Relaxed structures from a DFT study of Li on Ga's site at the threading screw (c-type) dislocation in GaN (P63mc)

They can include metastable forms and reference structures, such as a clean host or a free molecule. Learned potentials proposed many of the starting structures, and made any amorphous part.

The defect in the dipole's cell (Ga335LiN336), relaxed in r2SCAN:
672
Lattice="17.5781 -19.2567 2.5678 20.6375 19.2567 -2.5087 0 0 10.3674" pbc="T T T"
N 15.377 13.294 -1.367
N 16.966 10.532 -1.33
N 23.31 10.565 -1.31
N 24.889 13.333 -1.296
N 20.136 10.551 -1.242
N 18.538 13.314 -1.175
N 21.713 13.326 -1.157
N 23.281 16.096 -0.988
Ga 13.753 8.691 -0.909
Ga 26.522 8.731 -0.906
N 20.102 16.086 -0.935
Ga 15.346 11.444 -0.784
Ga 15.352 5.944 -0.659
Ga 24.93 5.986 -0.704
Ga 16.946 8.697 -0.68
Ga 23.331 8.726 -0.679
Ga 24.922 11.478 -0.74
Ga 20.14 8.712 -0.602
Ga 18.535 11.457 -0.611
Ga 21.729 11.47 -0.598
Ga 18.552 5.957 -0.516
Ga 21.747 5.968 -0.529
Ga 16.928 14.205 -0.549
Ga 20.12 14.213 -0.45
Ga 23.315 14.223 -0.509
Ga 23.365 3.222 -0.376
Ga 16.968 3.208 -0.334
Ga 20.167 3.217 -0.293
N 4.242 3.237 -0.248
Ga 18.506 16.957 -0.222
Ga 21.693 16.965 -0.218
Ga 12.202 0.461 0.017
Ga 15.397 0.465 -0.014
Ga 18.591 0.467 -0.006
Ga 21.782 0.476 -0.005
N 32.796 3.21 0.006
N 7.492 3.226 0.06
N 9.262 0.386 0.233
Ga 2.624 2.287 0.235
Ga 23.41 -2.268 0.371
Ga 5.823 2.284 0.355
Ga 34.44 2.263 0.398
N 28.279 -3.187 0.52
Ga 13.831 -2.281 0.476
N 9.053 5.945 0.505
N 31.234 5.977 0.466
Ga 26.603 -2.207 0.602
N 29.584 3.232 0.627
Ga 31.23 2.288 0.683
N 10.622 8.698 0.703
N 29.656 8.737 0.722
N 29.794 -5.964 0.837
Ga 24.99 -5.014 0.788
N 8.946 -3.141 0.771
N 10.741 3.21 0.808
Ga 32.866 5.026 0.847
N 7.426 -5.919 0.912
Ga 12.245 -5.018 0.902
Ga 10.635 -2.241 0.933
Ga 9.051 2.382 0.872
Ga 7.393 5.028 0.874
N 28.066 5.971 0.898
N 12.225 5.94 0.974
N 13.795 8.692 1.047
Ga 10.651 -7.763 1.132
Ga 26.569 -7.788 1.09
N 26.485 8.734 1.05
Ga 28.151 -5.008 1.216
N 31.394 -3.189 1.195
Ga 8.986 7.773 1.154
N 15.39 11.438 1.171
N 24.896 11.499 1.216
N 5.807 -3.16 1.313
N 26.549 3.13 1.288
Ga 29.708 5.034 1.295
N 15.379 5.916 1.298
N 24.92 5.942 1.252
N 16.968 8.685 1.275
N 23.319 8.717 1.275
N 18.551 11.465 1.344
Ga 9.061 -4.98 1.356
N 13.808 3.134 1.435
Ga 10.585 5.019 1.392
N 18.562 5.929 1.44
N 21.743 5.941 1.427
N 20.143 8.704 1.352
N 21.723 11.48 1.356
N 16.967 14.226 1.406
N 23.301 14.254 1.446
Ga 7.475 -7.766 1.488
Ga 29.739 -7.801 1.465
N 34.507 -3.17 1.549
Ga 12.165 7.781 1.542
Ga 28.113 7.804 1.524
N 20.129 14.238 1.504
Ga 29.762 -2.262 1.62
N 28.389 0.259 1.561
N 16.984 3.161 1.624
N 23.359 3.17 1.581
Ga 31.328 -5.054 1.723
N 7.159 -0.368 1.662
N 20.172 3.172 1.664
Ga 13.756 10.529 1.661
Ga 26.52 10.567 1.704
N 18.531 16.994 1.733
N 21.7 17.002 1.737
Ga 5.871 -5.028 1.779
N 4.155 -0.389 1.808
Ga 28.182 2.207 1.785
Ga 26.55 5.023 1.771
Ga 15.351 7.777 1.843
Ga 24.938 7.799 1.827
Ga 7.392 -2.251 1.885
N 1.008 -0.408 1.86
N 32.863 -0.384 1.9
N 36.048 -0.41 1.936
N 15.424 0.392 1.942
N 25.023 0.382 1.912
Ga 13.757 5.023 1.867
Ga 16.951 10.522 1.902
Ga 23.334 10.556 1.919
Ga 15.365 13.25 1.867
Ga 24.923 13.319 1.932
N 12.256 0.288 1.972
N 18.605 0.414 1.95
N 21.802 0.416 1.953
Ga 18.55 7.786 1.994
Ga 21.745 7.798 1.989
Ga 20.14 10.544 1.988
N 29.63 -0.335 2.09
Ga 12.236 2.217 2.052
Ga 16.959 5.037 2.092
Ga 20.158 5.044 2.149
Ga 23.354 5.046 2.056
Ga 18.536 13.286 2.054
Ga 21.728 13.301 2.071
Ga 4.241 -2.279 2.188
Ga 32.896 -2.303 2.201
Ga 24.97 2.285 2.224
N 2.612 2.35 2.192
Ga 23.313 16.058 2.239
N 15.381 -16.034 2.312
N 18.599 -16.027 2.255
N 17.025 -2.337 2.271
N 20.22 -2.329 2.252
N 23.426 -2.333 2.33
Ga 8.804 0.342 2.309
Ga 15.391 2.285 2.311
N 5.801 2.379 2.304
Ga 20.116 16.042 2.292
N 13.841 -2.361 2.428
Ga 18.58 2.296 2.385
Ga 21.775 2.3 2.372
N 34.434 2.339 2.357
N 16.997 -13.292 2.503
N 20.209 -13.288 2.512
N 18.619 -5.071 2.48
N 21.818 -5.067 2.53
N 18.608 -10.55 2.605
N 17.013 -7.812 2.626
N 20.215 -7.809 2.615
N 15.423 -5.078 2.579
N 26.665 -2.36 2.596
Ga 2.591 0.461 2.593
Ga 5.711 0.473 2.585
N 13.788 -13.291 2.651
N 23.424 -13.294 2.693
N 15.403 -10.551 2.68
N 21.816 -10.549 2.685
N 25.016 -5.057 2.743
Ga 13.853 -0.459 2.748
Ga 17.019 -0.453 2.691
Ga 20.204 -0.447 2.688
Ga 23.406 -0.441 2.704
Ga 26.648 -0.437 2.7
Ga 34.468 0.44 2.709
Ga 31.362 0.533 2.724
Ga 37.642 0.452 2.676
N 31.227 2.412 2.657
Ga 17.002 -16.975 2.809
N 13.815 -7.811 2.789
N 23.416 -7.805 2.758
N 8.964 2.269 2.828
N 7.422 5.058 2.828
N 32.846 5.079 2.802
N 25.017 -10.556 2.92
N 12.203 -10.531 2.903
N 12.233 -5.088 2.854
N 10.68 -2.42 2.893
N 26.604 -7.807 3.046
Ga 18.626 -3.201 2.97
Ga 21.815 -3.191 3.005
Ga 4.198 3.211 2.978
Ga 15.412 -14.228 3.127
Ga 18.603 -14.223 3.062
Ga 21.79 -14.223 3.149
N 10.609 -7.766 3.09
Ga 15.45 -3.208 3.061
Ga 10.72 -0.534 3.103
N 9.033 7.763 3.112
Ga 17.015 -11.472 3.235
Ga 20.201 -11.467 3.24
Ga 17.032 -5.959 3.199
Ga 20.214 -5.952 3.178
N 28.202 -5.075 3.174
Ga 25.015 -3.168 3.18
Ga 32.871 3.204 3.234
Ga 15.432 -8.718 3.337
Ga 18.615 -8.713 3.254
Ga 21.799 -8.709 3.323
Ga 23.395 -5.944 3.311
N 9.008 -4.988 3.317
Ga 7.376 3.177 3.272
N 29.634 5.036 3.255
Ga 13.827 -11.467 3.383
Ga 23.384 -11.472 3.405
N 7.431 -7.75 3.445
N 29.787 -7.806 3.421
Ga 13.856 -5.97 3.378
Ga 12.304 -3.237 3.359
N 10.629 4.969 3.354
Ga 24.974 -8.717 3.543
N 29.921 -2.52 3.542
N 12.206 7.75 3.501
N 28.068 7.798 3.482
Ga 12.24 -8.698 3.563
Ga 26.553 -5.961 3.618
N 13.788 10.528 3.617
Ga 10.651 -11.458 3.671
Ga 10.655 -5.929 3.719
N 31.413 -5.093 3.674
N 5.839 -4.978 3.738
Ga 28.171 -3.248 3.739
N 27.977 2.2 3.75
N 26.471 5.026 3.727
Ga 8.98 5.921 3.729
Ga 31.286 5.951 3.689
N 26.485 10.567 3.66
N 7.424 -2.171 3.845
N 13.8 4.984 3.825
N 15.379 7.763 3.798
N 24.899 7.798 3.782
N 15.36 13.313 3.821
Ga 9.062 -8.69 3.89
Ga 28.149 -8.721 3.881
Ga 29.626 3.209 3.854
N 18.554 7.78 3.948
N 21.727 7.792 3.943
Ga 10.573 8.694 3.93
Ga 29.7 8.723 3.948
N 16.959 10.539 3.856
N 20.134 10.554 3.942
N 23.31 10.563 3.873
N 24.888 13.332 3.888
Ga 9.077 -3.162 3.976
N 12.246 2.176 3.996
Ga 10.568 3.135 4
N 16.972 5.01 4.046
N 23.312 5.03 4.01
N 18.531 13.319 4.01
N 21.711 13.327 4.027
Ga 29.743 -5.979 4.06
Ga 7.474 -5.927 4.139
N 4.245 -2.232 4.144
N 20.146 5.024 4.102
Ga 28.105 5.971 4.132
N 32.96 -2.272 4.152
Ga 29.733 -0.729 4.152
N 24.874 2.259 4.178
Ga 12.158 5.928 4.201
N 20.095 16.088 4.25
N 23.279 16.096 4.196
N 15.39 2.246 4.265
N 18.567 2.263 4.339
N 21.736 2.269 4.326
Ga 13.751 8.695 4.274
Ga 26.52 8.729 4.279
Ga 15.339 11.456 4.4
Ga 24.922 11.477 4.444
Ga 31.372 -3.319 4.466
Ga 5.889 -3.174 4.537
N 2.633 0.5 4.546
N 5.841 0.533 4.518
Ga 26.505 3.231 4.502
Ga 15.35 5.946 4.524
Ga 24.929 5.977 4.476
Ga 16.942 8.702 4.504
Ga 23.332 8.724 4.503
N 16.986 -0.491 4.646
N 20.168 -0.485 4.643
N 37.656 0.489 4.632
Ga 20.138 8.715 4.582
Ga 18.531 11.461 4.574
Ga 21.728 11.47 4.586
Ga 16.919 14.214 4.635
N 13.781 -0.507 4.704
N 23.325 -0.487 4.658
N 26.413 -0.492 4.675
N 31.294 0.415 4.696
N 34.475 0.478 4.666
Ga 13.75 3.197 4.657
Ga 18.548 5.96 4.668
Ga 21.742 5.972 4.655
Ga 20.116 14.215 4.734
Ga 23.313 14.223 4.675
N 16.997 -16.918 4.766
Ga 34.51 -3.23 4.775
Ga 16.963 3.21 4.85
Ga 23.339 3.232 4.808
N 18.606 -3.227 4.926
Ga 7.503 -0.403 4.901
Ga 28.007 0.492 4.924
N 4.244 3.238 4.936
Ga 20.155 3.22 4.891
N 18.601 -14.176 5.016
N 15.398 -3.23 5.018
N 21.811 -3.226 4.962
Ga 4.249 -0.449 5.041
Ga 18.495 16.959 4.964
Ga 21.689 16.965 4.966
N 15.401 -14.182 5.082
N 21.799 -14.169 5.103
N 20.216 -5.966 5.133
N 25.02 -3.223 5.143
Ga 1.044 -0.461 5.089
Ga 32.877 -0.502 5.125
N 10.465 -0.405 5.085
Ga 24.894 0.503 5.144
N 17.005 -11.443 5.189
N 20.208 -11.44 5.193
N 18.612 -8.704 5.207
N 17.009 -5.966 5.153
Ga 36.071 -0.475 5.166
Ga 12.201 0.461 5.201
Ga 15.392 0.466 5.17
Ga 18.579 0.468 5.178
Ga 21.752 0.477 5.178
N 7.493 3.226 5.244
N 32.811 3.216 5.192
N 13.804 -11.441 5.338
N 15.406 -8.703 5.291
N 21.817 -8.707 5.278
N 13.798 -5.959 5.334
N 23.424 -5.967 5.268
N 12.169 -3.202 5.323
N 23.411 -11.452 5.359
N 9.262 0.386 5.417
Ga 2.627 2.287 5.419
Ga 15.41 -16.059 5.538
Ga 18.595 -16.051 5.483
N 12.2 -8.696 5.519
N 25.018 -8.722 5.5
Ga 17.014 -2.284 5.5
Ga 20.203 -2.28 5.48
Ga 5.825 2.285 5.538
N 10.608 -11.457 5.627
N 26.619 -5.963 5.578
Ga 23.387 -2.267 5.555
Ga 34.454 2.263 5.578
N 31.235 5.974 5.645
Ga 17.009 -13.302 5.732
Ga 20.192 -13.297 5.741
N 10.59 -5.93 5.679
Ga 18.616 -5.034 5.709
N 28.238 -3.172 5.701
Ga 13.829 -2.282 5.66
N 9.053 5.946 5.689
Ga 18.607 -10.545 5.835
N 9.019 -8.694 5.847
N 28.198 -8.731 5.839
Ga 20.207 -7.788 5.845
Ga 15.43 -5.036 5.809
Ga 21.802 -5.03 5.759
Ga 26.549 -2.232 5.803
Ga 31.256 2.244 5.834
N 29.588 3.217 5.798
Ga 13.829 -13.298 5.878
Ga 23.376 -13.305 5.919
Ga 15.424 -10.545 5.91
Ga 21.794 -10.545 5.914
Ga 17.021 -7.79 5.856
N 10.621 8.701 5.887
N 29.656 8.736 5.905
Ga 13.834 -7.787 6.019
Ga 23.392 -7.787 5.986
N 29.783 -5.955 6.016
Ga 24.979 -5.017 5.972
N 8.945 -3.142 5.955
N 10.741 3.21 5.991
Ga 32.87 5.024 6.03
Ga 24.979 -10.557 6.148
Ga 12.238 -10.539 6.129
N 7.426 -5.921 6.096
Ga 12.244 -5.02 6.086
Ga 10.634 -2.242 6.117
Ga 9.051 2.383 6.056
Ga 7.394 5.028 6.058
N 28.064 5.97 6.086
N 12.225 5.941 6.158
N 13.794 8.697 6.23
N 26.484 8.737 6.234
Ga 10.649 -7.766 6.316
Ga 26.566 -7.788 6.274
Ga 8.986 7.774 6.338
Ga 28.14 -5.001 6.389
N 31.319 -3.136 6.41
N 26.466 3.195 6.446
N 24.9 5.965 6.43
N 15.382 11.454 6.354
N 24.894 11.5 6.399
Ga 9.06 -4.981 6.54
N 5.806 -3.161 6.497
Ga 29.716 5.034 6.475
N 15.377 5.919 6.482
N 16.964 8.691 6.458
N 20.139 8.709 6.536
N 23.312 8.726 6.458
N 18.546 11.471 6.527
N 21.719 11.485 6.539
Ga 29.735 -7.794 6.647
N 13.806 3.135 6.619
Ga 10.585 5.02 6.576
N 18.557 5.933 6.623
N 21.735 5.947 6.61
N 16.957 14.238 6.589
N 23.298 14.256 6.63
Ga 7.474 -7.767 6.671
N 34.487 -3.161 6.733
Ga 12.165 7.782 6.726
Ga 28.114 7.807 6.708
N 20.123 14.242 6.688
Ga 29.665 -2.167 6.79
N 7.158 -0.369 6.846
N 16.981 3.163 6.807
N 20.163 3.176 6.847
N 23.339 3.18 6.767
Ga 13.754 10.534 6.845
Ga 31.302 -5.031 6.904
N 28.153 0.405 6.893
Ga 26.52 10.569 6.887
N 18.518 16.999 6.917
N 21.694 17.003 6.921
Ga 5.87 -5.029 6.963
N 1.005 -0.408 7.046
N 4.154 -0.389 6.992
Ga 28.11 2.361 6.974
Ga 26.524 5.06 6.959
Ga 15.349 7.78 7.026
Ga 24.929 7.813 7.012
Ga 15.351 13.268 7.048
Ga 7.391 -2.251 7.069
N 32.827 -0.366 7.103
N 36.038 -0.408 7.126
N 15.421 0.393 7.126
N 18.599 0.415 7.135
N 21.784 0.42 7.136
N 24.978 0.407 7.11
Ga 13.757 5.024 7.051
Ga 16.945 10.53 7.084
Ga 23.33 10.562 7.103
Ga 24.922 13.321 7.116
N 12.254 0.289 7.156
Ga 12.235 2.218 7.236
Ga 23.345 5.055 7.241
Ga 18.547 7.79 7.178
Ga 21.741 7.803 7.173
Ga 20.136 10.548 7.172
Ga 18.529 13.292 7.238
Ga 16.957 5.038 7.276
Ga 20.154 5.048 7.333
Ga 21.723 13.305 7.255
N 18.604 -16.025 7.439
Ga 4.239 -2.279 7.372
N 20.215 -2.329 7.436
Ga 32.871 -2.286 7.38
N 29.363 -0.239 7.398
Ga 24.951 2.309 7.425
N 2.614 2.35 7.375
Ga 23.309 16.06 7.422
N 15.391 -16.03 7.495
N 17.022 -2.337 7.455
N 23.416 -2.327 7.514
Ga 8.803 0.342 7.493
Ga 15.389 2.286 7.495
N 34.443 2.342 7.538
N 5.801 2.379 7.488
Ga 20.107 16.047 7.476
N 13.84 -2.361 7.612
Ga 18.575 2.297 7.569
Ga 21.765 2.304 7.557
N 16.999 -13.29 7.687
N 20.21 -13.287 7.696
N 18.618 -5.072 7.663
N 21.816 -5.066 7.714
N 13.79 -13.289 7.835
N 18.609 -10.55 7.789
N 17.013 -7.812 7.81
N 20.215 -7.808 7.799
N 15.422 -5.078 7.762
N 26.639 -2.339 7.77
Ga 2.589 0.461 7.777
Ga 5.71 0.473 7.769
N 31.244 2.41 7.824
N 23.425 -13.293 7.877
N 15.404 -10.551 7.864
N 21.816 -10.548 7.869
N 23.416 -7.803 7.941
N 25.012 -5.052 7.928
Ga 13.852 -0.459 7.932
Ga 17.016 -0.453 7.876
Ga 20.196 -0.446 7.874
Ga 23.385 -0.434 7.894
Ga 34.448 0.445 7.895
Ga 31.294 0.54 7.914
Ga 37.635 0.452 7.861
Ga 17.009 -16.974 7.992
N 13.815 -7.812 7.973
N 12.233 -5.088 8.038
Ga 26.576 -0.411 7.959
N 8.964 2.269 8.012
N 7.422 5.057 8.012
N 32.852 5.081 7.986
N 25.018 -10.554 8.104
N 12.202 -10.531 8.085
N 10.679 -2.42 8.077
Ga 18.605 -14.222 8.245
N 26.604 -7.801 8.23
Ga 15.449 -3.208 8.245
Ga 18.623 -3.201 8.155
Ga 21.81 -3.191 8.19
Ga 4.199 3.21 8.162
Ga 15.415 -14.226 8.31
Ga 21.792 -14.222 8.333
N 10.609 -7.766 8.274
N 28.202 -5.059 8.35
Ga 10.719 -0.534 8.287
N 9.033 7.762 8.296
Ga 17.016 -11.471 8.419
Ga 20.202 -11.467 8.424
Ga 18.616 -8.712 8.438
Ga 17.031 -5.959 8.382
Ga 20.213 -5.952 8.362
Ga 25.004 -3.163 8.373
Ga 32.877 3.203 8.408
N 29.663 5.073 8.431
Ga 15.432 -8.717 8.521
Ga 21.799 -8.708 8.507
Ga 23.394 -5.943 8.496
N 9.007 -4.988 8.501
Ga 12.304 -3.237 8.543
Ga 7.377 3.176 8.456
N 10.63 4.968 8.538
Ga 13.827 -11.466 8.566
Ga 23.385 -11.47 8.588
N 29.784 -7.796 8.604
N 7.43 -7.75 8.629
Ga 13.855 -5.97 8.561
Ga 12.24 -8.698 8.746
Ga 24.975 -8.715 8.727
N 12.207 7.748 8.684
N 28.072 7.809 8.664
Ga 26.553 -5.955 8.801
N 29.865 -2.383 8.779
N 13.792 10.523 8.8
N 26.486 10.57 8.843
Ga 10.652 -11.458 8.853
Ga 10.654 -5.929 8.903
N 31.39 -5.056 8.851
N 5.838 -4.977 8.922
Ga 28.15 -3.241 8.919
N 28.027 2.354 8.854
N 26.469 5.062 8.914
Ga 8.981 5.921 8.913
Ga 31.302 5.969 8.874
N 7.422 -2.171 9.029
Ga 29.651 3.246 9.034
N 13.802 4.983 9.009
N 15.381 7.76 8.982
N 24.897 7.807 8.967
Ga 9.062 -8.69 9.074
Ga 28.149 -8.718 9.065
N 18.557 7.776 9.131
N 21.729 7.79 9.127
Ga 10.574 8.692 9.114
Ga 29.704 8.729 9.132
Ga 29.737 -5.972 9.249
Ga 9.076 -3.162 9.159
N 12.248 2.176 9.181
Ga 10.57 3.135 9.184
N 16.975 5.009 9.23
N 23.319 5.028 9.195
Ga 7.474 -5.926 9.323
N 32.944 -2.25 9.327
N 4.242 -2.232 9.328
N 20.15 5.022 9.286
Ga 28.117 5.981 9.308
Ga 29.563 -0.61 9.408
N 15.393 2.246 9.45
N 24.924 2.269 9.379
Ga 12.159 5.926 9.385
N 18.575 2.262 9.524
N 21.753 2.269 9.511
Ga 31.348 -3.281 9.632
Ga 5.888 -3.173 9.721
N 2.625 0.499 9.73
N 5.838 0.533 9.702
Ga 26.561 3.263 9.68
N 16.993 -0.489 9.831
N 20.188 -0.482 9.829
N 23.37 -0.481 9.849
N 34.415 0.48 9.849
N 37.635 0.489 9.816
Ga 13.752 3.196 9.841
N 16.999 -16.919 9.949
N 13.785 -0.506 9.888
N 26.558 -0.517 9.874
N 31.134 0.411 9.901
Ga 34.493 -3.219 9.959
N 18.612 -3.225 10.11
N 21.824 -3.222 10.147
Ga 7.501 -0.403 10.084
Li 27.733 0.899 10.138
N 18.602 -14.176 10.2
N 15.401 -3.228 10.201
Ga 4.245 -0.449 10.224
N 15.405 -14.181 10.266
N 21.8 -14.169 10.286
N 17.012 -5.965 10.337
N 20.22 -5.963 10.317
N 25.048 -3.221 10.335
Ga 1.032 -0.46 10.272
Ga 32.804 -0.501 10.307
Ga 36.039 -0.47 10.345
N 10.466 -0.404 10.269
Ga 24.99 0.467 10.31
N 17.007 -11.442 10.373
N 20.21 -11.439 10.377
N 18.614 -8.703 10.391
N 23.412 -11.452 10.543
N 13.807 -11.439 10.521
N 15.408 -8.702 10.475
N 21.819 -8.706 10.461
N 13.8 -5.956 10.518
N 23.43 -5.965 10.453
N 12.171 -3.201 10.506
Ga 15.413 -16.059 10.721
Ga 18.597 -16.052 10.666
N 12.203 -8.691 10.702
N 25.02 -8.721 10.684
Ga 17.019 -2.283 10.684
Ga 20.212 -2.279 10.663
N 10.617 -11.443 10.809
N 26.63 -5.963 10.76
Ga 17.011 -13.302 10.916
Ga 20.193 -13.297 10.924
N 10.591 -5.927 10.863
Ga 18.619 -5.033 10.893
Ga 21.808 -5.028 10.943
Ga 18.609 -10.544 11.019
N 9.021 -8.689 11.03
N 28.2 -8.734 11.022
Ga 17.022 -7.789 11.04
Ga 20.209 -7.787 11.028
Ga 15.432 -5.034 10.992
Ga 13.834 -13.297 11.061
Ga 23.377 -13.305 11.103
Ga 15.426 -10.543 11.094
Ga 21.795 -10.544 11.098
Ga 13.837 -7.784 11.203
Ga 23.394 -7.786 11.17
Ga 24.98 -10.557 11.332
Ga 12.244 -10.532 11.313
